Simulation summary

Formula, Symmetry, Case, Theory, Remark, Result
amorphous Nb2O5, -, "one Kr atom, at one cell's lowest site, centred 2.88 Å from the nearest atom of the undisturbed glass, closest contact Kr to O 2.97 Å", r2SCAN+rVV10, not checked against measurements; a learned potential made the glass, "solution energy (relative to the free gas, negative if bound) -0.11 eV; ZPE correction to E_sol 0.01 eV"
wurtzite gallium nitride, -, "complex formed by a fluorine dopant on a nitrogen site and a calcium dopant on a gallium site, charge -1, atom: N with 3 Ga at 1.87 to 1.90 Å and 1 Ca at 2.26 Å, 2.3 Å from the defect", HSE06 ΔSCF on r2SCAN geometries, such values missed their lab check, N 1s XPS chemical shift relative to the defect-free host -1.33 eV
"4H-SiC(0001), with one OH on each top Si atom", -, "recoil ejection of Si(OH) from the surface, T = 0 K, supercell area 0.98 nm², outward normal recoil of the whole Si(OH) species, with its Si atom 2.06 Å deeper than the topmost atom and 3 Si–C bonds to the surface", r2SCAN meta-GGA, Bader's method divides the host's own bonds unreliably, Bader partial charge on the recoil silicon atom before it is kicked 2.86 e; mean partial charge from Bader analysis on the carbon attached to it before momentum transfer -2.74 e
IrH2F4 + SiH4 → IrH3F3 + SiH3F (gas-phase ligand exchange), -, -, ωB97M-V//ωB97X-D3(BJ), "not checked against measurements; a species has a lower, rearranged form; strong spin-orbit coupling is left out; a species is a high-lying quartet, not what would really form", Δ_rH(298 K) -54.2 kJ mol⁻¹; reaction free energy ΔG at 100 °C and 1 bar -62.5 kJ mol⁻¹; reaction free energy ΔG at 200 °C and 1 bar -64.4 kJ mol⁻¹; reaction free energy ΔG at 300 °C and 1 bar -66.2 kJ mol⁻¹; reaction free energy ΔG at 400 °C and 1 bar -68.0 kJ mol⁻¹
amorphous indium gallium zinc oxide with an atomic ratio of In:Ga:Zn = 5:1:6, -, "O atom (bonded to 1 In and 3 Zn; 3.04 Å from the defect) at an O vacancy (charge 0; the missing O was bonded to 2 In and 2 Zn; nearest metals In at 1.6 Å, In at 1.9 Å, Zn at 2.3 Å, Zn at 2.7 Å and Zn at 2.9 Å)", HSE06 on r2SCAN geometries, such values missed their lab check; a learned potential made the glass, ¹⁷O quadrupole coupling constant (C_Q) 1.79 MHz
α-cristobalite SiO2(101) surface with 4.9 single silanol groups per nm², -, "band of the O-H stretch of OH bonded to Hf (the 3rd highest in wavenumber of 3 such; one mode per cell) at the reacting site before the step Hf-O-H* + Ti(OMe)4 → Hf-O-Ti(OMe)3* + MeOH (earlier: HfCl4 binds at O-H and loses Cl as HCl, then H2O replaces the grafted group's Cl with OH, releasing HCl (three times)), in-plane cell area of 1.6 nm²", DFT (PBEsol), such values missed their lab check in r2SCAN+rVV10, harmonic frequency 3709 cm^-1
InP (F-43m) with F on 3.12% of the P sites (6.1×10²⁰ cm⁻³), -, "periodic array of neutral dopants, at the undoped r2SCAN+rVV10 lattice, site symmetry mm2", r2SCAN meta-GGA, "not checked against measurements; another form is close in energy, and other methods may prefer it", Δa/a per unit doping concentration -3.86 Å3; computed strain-induced band-gap shift (dopant lattice strain only) 0.041 eV
"TiSi2(001) (Strukturbericht C54, clean surface)", -, "F atom (bonded to C, and to Ti of the surface; one of 2 alike) of intact adsorbed CF2, surface coverage 0.64 nm⁻²", r2SCAN ΔSCF on r2SCAN+rVV10 geometries, "its lab check passed, but had no case like this; the thin slab distorts; the surface is metastable, as it has a lower form; at best metastable, as a reacted form is lower", F 1s core-level binding energy relative to E_F (calibrated against one experimental peak) 686.16 eV
amorphous indium gallium zinc oxide with an atomic ratio of In:Ga:Zn = 1:1:2, -, "mean spectrum of 8 random O atoms, quenched structure 8, no defects, broadening of 1 eV, energy axis shifted so the ZnO peak matches experiment", LAK with a full core hole on r2SCAN geometries, such values missed their lab check; a learned potential made the glass, O K-edge onset energy (σ = 0.25 Mb) 531.62 eV; intensity-weighted mean energy of the O K-edge absorption (528–548 eV) 538.40 eV; O K-edge XAS peak position (1st of 2 peaks) 533.9 eV; photon energy of O K-edge absorption peak 2 of 2 537.9 eV
hexagonal gallium(II) sulfide (GaS), P63/mmc, "β-GaS-type phase, tensile loading in the [0001] direction, all other stresses zero", r2SCAN+rVV10, the structure may change to another form before the highest stress, volume change at 10% tensile strain 9.5 %; volume change at 12.5% tensile strain 12.0 %
Pb, Fm-3m, cleavage on the (110) plane, r2SCAN meta-GGA, this method missed its lab check; leaves out plastic flow and lattice trapping, "Griffith K_Ic for the least tough crack-front direction 0.147 MPa m^0.5; mode I critical stress intensity factor from the Griffith criterion, maximized over crack-front directions 0.165 MPa m^0.5"
clean MgO(100) surface, -, "etch step CF3I(g) → CF3 (on 2 Mg and 1 O) + I (on 2 Mg), with the surface's Mg-O parted (CF3I breaking its C-I bond), simulation cell of 1.41 nm²", r2SCAN+rVV10, -, zero-point energy term ΔZPE in the reaction barrier from the adsorbed state -0.04 eV; transition-state ZPVE relative to that of the separated reactants -0.03 eV; zero-point vibrational energy (ZPVE) correction to the pre-reaction adsorption energy 0.01 eV; zero-point vibrational energy (ZPVE) contribution to the reaction energy from isolated reactants to product 0.05 eV
hexagonal lanthanum oxide, -, "carbon dopant on a lanthanum site, spin state with total moment 0 μB for defect charge +1 and 1 μB for defect charge 0", HISS, one charge is never the lowest (negative U); this method missed its lab check, (+/0) CTL above the VBM 5.37 eV; (+/0) CTL below the CBM 0.52 eV
diffusion of the pair of substitutional W and a vacancy on Si sites along the (110) twin boundary in MnP-type NiSi, -, -, RPBE, not checked against measurements, segregation energy relative to the same defect in bulk NiSi (negative = favourable) -1.65 eV
cubic silver (Ag), Fm-3m, "one carbon atom captured by a single vacancy, vacancy creation plus C insertion beside 6 Ag, CH4 dissociating to supply C and give off H2", r2SCAN meta-GGA, not checked against measurements; a site further from the vacancy may bind it more, solution energy E_sol excluding zero-point energy 6.21 eV; heat of solution with zero-point correction 5.62 eV
bare Cu(110), -, "ordered monolayer of the amine C6H7N (R-NH2 → RNH2*, R = phenyl)", BEEF-vdW on rev-vdW-DF2 geometries, this kind of calculation missed its lab check, "packing density with the lowest energy per molecule among 3.19, 3.72 and 4.46 3.19 molecules/nm²"
oxidation reaction between H2O2(aq) and the silicon-carbon bond of Si(OH)2F-CH3 (cluster representation of a low-permittivity organosilicate), -, "reactants plus 3 explicit H2O, etchant conc. 1 M, multistep oxidative route", LC-ωPBE-D3(BJ)/SMD//B3LYP-D4, "this method missed its lab check; in ωB97M-V/SMD it lies below a neighboring minimum, so is no barrier from that side", "ΔG_TS1 referenced to the separate reactants (Si–O bond making and H transfer, T = 25 °C) 63.1 kJ mol⁻¹"
cubic rhodium aluminide (RhAl), Pm-3m, "argon trapped by the aluminum vacancy, Ar with 8 Rh and 6 Al neighbors", r2SCAN meta-GGA, "not checked against measurements; the small cell strains the interstitial, raising its energy", "E_b of interstitial Ar to the vacancy (no ZPE, E_b > 0 for attraction) 7.06 eV; E_b of interstitial Ar to the vacancy (with ZPE, E_b > 0 for attraction) 7.07 eV"
"indium gallium oxide (amorphous, 2 In per 1 Ga)", -, "O atom (bonded to 3 In and 1 Ga; 3.82 Å from the defect) at interstitial H (charge +1; as a hydroxyl; nearest metals In at 2.5 Å, In at 2.7 Å, In at 2.7 Å, In at 2.8 Å and In at 2.9 Å)", r2SCAN meta-GGA, such values missed their lab check; a learned potential made the glass, ¹⁷O quadrupole coupling constant (C_Q) -3.42 MHz; quadrupolar asymmetry parameter η_Q 0.71
aqueous half-reaction [Ti(NH3)(H2O)6]⁴⁺ + e⁻ ⇌ [Ti(NH3)(H2O)5]³⁺ + H2O, -, -, LC-ωPBE-D3(BJ)/SMD//B3LYP-D4 with no outer waters and a literature proton hydration energy, the same calculation in ωB97M-V/SMD missed its lab check; the method's mean absolute error on like measurements is 0.44 V, standard reduction potential vs. SHE 2.47 V
O-site Cl in amorphous Ga-Zn mixed oxide ([Ga]:[Zn] = 1:1), -, "at an O site with original bond lengths of 1.85 and 1.89 Å (Ga–O) and 1.97 Å (Zn–O), E_F at the CBM, relative to ½Cl2 and ½O2", HSE06 hybrid DFT, a learned potential made the glass; not checked against measurements; one site in one model, charged-state formation energy (q = +1) 2.39 eV
gaseous BCpMe2⁻, -, "doublet, anion of: (cyclopentadienyl)dimethylborane", ωB97X-D3(BJ), -, Hirshfeld charge on B 0.02 e; Hirshfeld charge on the Cp ligand -0.62 e; least positive Hirshfeld (stockholder) charge on one coordinated methyl group -0.21 e; highest Hirshfeld charge on any one methyl ligand -0.20 e; Hirshfeld atomic spin population of boron 0.16; Hirshfeld spin population of the cyclopentadienyl (Cp) group 0.79
adsorbate-free Ti (0001) facet, -, "surface Ti atom (bonded to 10 Ti, and to C, O and Co of the adsorbate; 0.3 Å below the adsorbate-free surface's top heavy atom) beside the adsorbed product of the step CoCp(CO)2 → Co(C5H5)(CO)* + CO*, surface coverage 0.84 nm⁻²", PBEsol ΔSCF on r2SCAN+rVV10 geometries, "its lab check passed, but had no case like this; the product may have lower forms", Ti 2p3/2 core-level binding energy relative to E_F (calibrated against one experimental peak) 453.57 eV; titanium 2p3/2 core-electron binding energy shift (ΔCEBE) from the same level in the substrate -0.17 eV
borosilicate glass with an atomic ratio B:Si = 4:15 (modeled as Si30B8O72), -, "one triplet O2 molecule, site of lowest insertion energy in one supercell, nearest atom of the unperturbed glass 3.15 Å from its center, tightest contact O–O 3.07 Å", r2SCAN+rVV10, not checked against measurements; the glass is a bond-switching model; the search can miss sites where the gas takes an electron or reacts, "solution energy (relative to the free gas, negative if bound) -0.33 eV; ZPE correction to E_sol 0.02 eV"